r2SCAN with HSE06 band edges run on YAl3N4 (#8), Sb at the Al position (Sb_Al), ordered alloy, 2a site coordinated by 4 N at an average distance of 1.96 Å, under the growth conditions most favorable for this defect, Δμ_Sb = 0 eV and Δμ_Al = -2.23 eV relative to the elemental phases (remark: the host itself is unstable; the chemical potentials are unsure; not checked against measurements) finished: E_f(q = +2, EF = E_VBM) = -1.32 eV, E_f(q = +1, EF = E_VBM) = 0.56 eV, E_f(q = 0, EF = E_VBM) = 2.47 eV, E_f(q = -1, EF = E_VBM) = 5.38 eV, E_f(q = -2, EF = E_VBM) = 8.22 eV, ΔHf (EF = E_VBM + Eg/2) = 2.39 eV
r2SCAN with HSE06 band edges run on C (Fd-3m), interstitial Cu, in the growth that favours it most, with chemical potentials relative to the elements of 0 eV for Cu (remark: a lower state may be missing; an unsure finite-size correction; not checked against measurements) finished: E_f(q = -3, EF = E_VBM) = 32.58 eV
r2SCAN with HSE06 band edges + a hydrogenic model with r2SCAN's band mass run on β-Ga2O3 (#12), F at the O position (F_O), 4i lattice site bonded to 3 Ga, mean bond length 1.91 Å, best-case growth environment, elemental-referenced chemical potentials of -3.82 eV (F) and -3.37 eV (O) (remark: not checked against measurements) finished: E_f(q = 0, EF = E_VBM) = 1.10 eV
r2SCAN with HSE06 band edges run on fluorite CaF2, Ge at the Ca position (Ge_Ca), at the chemical-potential limit giving the lowest formation energy, Δμ(Ge) = 0 eV, Δμ(Ca) = -5.87 eV (elemental references) (remark: an unsure finite-size correction; not checked against measurements) finished: E_f(q = -3, EF = E_VBM) = 25.38 eV, E_f(q = -4, EF = E_VBM) = 34.57 eV
r2SCAN with HSE06 band edges + a polaron self-interaction correction run on ZrSiO4 (I41/amd), Al on Zr's site, in the growth that favours it most, with chemical potentials relative to the elements of -6.64 eV for Al and -9.29 eV for Zr (remark: not checked against measurements) finished: E_f(q = 0, EF = E_VBM) = 3.67 eV
HSE06 run on 3C-SiC (F-43m), K on C's site, with the pure elements as reservoirs (remark: not checked against measurements) finished: E_f(q = 0, EF = E_VBM) = 11.91 eV
r2SCAN with HSE06 band edges run on B-Ta2O5 (#15), Ce at the Ta position (Ce_Ta), at the chemical-potential limit giving the lowest formation energy, Δμ(Ce) = -9.16 eV, Δμ(Ta) = -8.07 eV (elemental references) (remark: the defect may not keep this charge in a larger cell; not checked against measurements) finished: E_f(q = -3, EF = E_VBM) = 13.62 eV
r2SCAN with HSE06 band edges run on α-AlF3 (#167), Si at the F position (Si_F), at the chemical-potential limit giving the lowest formation energy, Δμ(Si) = 0 eV, Δμ(F) = -5.17 eV (elemental references) (remark: an unsure finite-size correction; not checked against measurements) finished: E_f(q = +3, EF = E_VBM) = -10.55 eV, E_f(q = +2, EF = E_VBM) = -5.87 eV, E_f(q = -3, EF = E_VBM) = 34.22 eV
r2SCAN with HSE06 band edges run on MgO (Fm-3m), interstitial Al, in the growth that favours it most, with chemical potentials relative to the elements of 0 eV for Al (remark: a lower state may be missing; not checked against measurements) finished: E_f(q = +2, EF = E_VBM) = 0.41 eV, E_f(q = +1, EF = E_VBM) = 5.23 eV
r2SCAN+rVV10 with HSE06 band edges run on trigonal Te, substitutional Sb atom (Sb_Te), at the chemical-potential limit giving the lowest formation energy, Δμ(Sb) = -0.33 eV, Δμ(Te) = 0 eV (elemental references) (remark: an unsure finite-size correction; not checked against measurements) finished: E_f(q = -1, EF = E_VBM) = 0.78 eV, ΔHf (EF = E_VBM + Eg/2) = 0.47 eV
HSE06 run on 2H-WSe2, Zr at the W position (Zr_W), each chemical potential set to the energy per atom of the pure element (remark: a lower state may be missing; a hybrid suits this metal reservoir poorly; not checked against measurements) finished: E_f(q = 0, EF = E_VBM) = -1.14 eV
r2SCAN with HSE06 band edges run on sinoite (Si2ON2), Pt at the Si position (Pt_Si), at the chemical-potential limit giving the lowest formation energy, Δμ(Pt) = -0.31 eV, Δμ(Si) = -1.69 eV (elemental references) (remark: not converged with the cell's size; an unsure finite-size correction; not checked against measurements) finished: E_f(q = -3, EF = E_VBM) = 19.28 eV, E_f(q = -4, EF = E_VBM) = 24.99 eV
r2SCAN with HSE06 band edges run on BN (F-43m), interstitial O, in the growth that favours it most, with chemical potentials relative to the elements of -3.17 eV for O (remark: a lower state may be missing; not checked against measurements) finished: E_f(q = +1, EF = E_VBM) = 8.12 eV, E_f(q = 0, EF = E_VBM) = 9.73 eV, E_f(q = -2, EF = E_VBM) = 20.98 eV, ΔHf (EF = E_VBM + Eg/2) = 9.73 eV
r2SCAN+rVV10 with HSE06 band edges run on AlSb (F-43m), interstitial F, in the growth that favours it most, with chemical potentials relative to the elements of -5.06 eV for F (remark: a lower state may be missing; not checked against measurements) finished: E_f(q = +1, EF = E_VBM) = 1.96 eV, E_f(q = -1, EF = E_VBM) = 2.50 eV, ΔHf (EF = E_VBM + Eg/2) = 1.62 eV
r2SCAN with HSE06 band edges run on α-quartz GeO2 (P3121), Ru on Ge's site, in the growth that favours it most, with chemical potentials relative to the elements of 0 eV for Ru and -1.69 eV for Ge (remark: not converged with the cell's size; an unsure finite-size correction; not checked against measurements) finished: E_f(q = +4, EF = E_VBM) = -2.17 eV, E_f(q = +3, EF = E_VBM) = -2.25 eV
r2SCAN with HSE06 band edges + a hydrogenic model with r2SCAN's band mass run on wurtzite ZnO, Al at the Zn position (Al_Zn), at the chemical-potential limit giving the lowest formation energy, Δμ(Al) = -3.57 eV, Δμ(Zn) = 0 eV (elemental references) (remark: not checked against measurements) finished: E_f(q = 0, EF = E_VBM) = 0.21 eV
r2SCAN with HSE06 band edges run on zinc blende GaAs, In at the Ga position (In_Ga), at the chemical-potential limit giving the lowest formation energy, Δμ(In) = 0 eV, Δμ(Ga) = -0.13 eV (elemental references) (remark: not checked against measurements) finished: E_f(q = 0, EF = E_VBM) = 0.19 eV, ΔHf (EF = E_VBM + Eg/2) = 0.19 eV
r2SCAN+rVV10 with HSE06 band edges run on As2Se3 (#12), Na at an interstitial site (Na_i), growth conditions chosen to minimise the dopant's formation energy, Na chemical potential -2.15 eV referenced to the element (remark: a lower state may be missing; not checked against measurements) finished: E_f(q = +1, EF = E_VBM) = 0.16 eV, ΔHf (EF = E_VBM + Eg/2) = 0.69 eV
r2SCAN with HSE06 band edges run on alpha-Al2O3 (#167), Se at the O position (Se_O), at the chemical-potential limit giving the lowest formation energy, Δμ(Se) = 0 eV, Δμ(O) = -3.84 eV (elemental references) (remark: an unsure finite-size correction; not checked against measurements) finished: E_f(q = +6, EF = E_VBM) = -5.33 eV, E_f(q = +5, EF = E_VBM) = -5.12 eV, E_f(q = +4, EF = E_VBM) = -3.87 eV
r2SCAN with HSE06 band edges run on rhombohedral LiNbO3 (#161), Al at an interstitial site (Al_i), growth conditions chosen to minimise the dopant's formation energy, Al chemical potential -2.98 eV referenced to the element (remark: a lower state may be missing; the guest may have taken a host atom's site; not checked against measurements) finished: E_f(q = +3, EF = E_VBM) = -10.31 eV, ΔHf (EF = E_VBM + Eg/2) = -2.76 eV
r2SCAN+rVV10 with HSE06 band edges run on wurtzite CdSe, Co at the Cd position (Co_Cd), at the chemical-potential limit giving the lowest formation energy, Δμ(Co) = 0 eV, Δμ(Cd) = -0.82 eV (elemental references) (remark: not checked against measurements) finished: E_f(q = +1, EF = E_VBM) = 0.21 eV, E_f(q = 0, EF = E_VBM) = 0.24 eV, E_f(q = -1, EF = E_VBM) = 2.32 eV, ΔHf (EF = E_VBM + Eg/2) = 0.24 eV
r2SCAN with HSE06 band edges run on hafnon (HfSiO4), Ru at an interstitial site (Ru_i), growth conditions chosen to minimise the dopant's formation energy, Ru chemical potential 0 eV referenced to the element (remark: a lower state may be missing; an unsure finite-size correction; not checked against measurements) finished: E_f(q = +4, EF = E_VBM) = -3.60 eV, E_f(q = +3, EF = E_VBM) = -2.99 eV
r2SCAN with HSE06 band edges run on alpha-TeO2, In at the Te position (In_Te), at the chemical-potential limit giving the lowest formation energy, Δμ(In) = -3.34 eV, Δμ(Te) = -0.97 eV (elemental references) (remark: not checked against measurements) finished: E_f(q = -1, EF = E_VBM) = 3.40 eV, E_f(q = -2, EF = E_VBM) = 6.90 eV, E_f(q = -3, EF = E_VBM) = 9.77 eV, ΔHf (EF = E_VBM + Eg/2) = 1.32 eV
r2SCAN with HSE06 band edges run on ZnInGaO4 (#160), W at the Ga position (W_Ga), at the chemical-potential limit giving the lowest formation energy, Δμ(W) = -0.36 eV, Δμ(Ga) = -0.8 eV (elemental references) (remark: an unsure finite-size correction; not checked against measurements) finished: E_f(q = +3, EF = E_VBM) = -5.76 eV, ΔHf (EF = E_VBM + Eg/2) = -1.22 eV